Simulation summary

DFT (PBEsol) gives FePdSe₂Te₂ (P2/m) an avg. NN distance at the Fe site (6 neighbors) of 2.422 Å.
DFT (PBE) predicts that Fe₂NaS₄ (P2/m) has an avg. NN distance at the Fe site (6 neighbors) of 2.289 Å.
DFT (PBEsol) predicts that BiFeLiNbO₆ (Pm) has an avg. NN distance at the Fe site (6 neighbors) of 2.119 Å.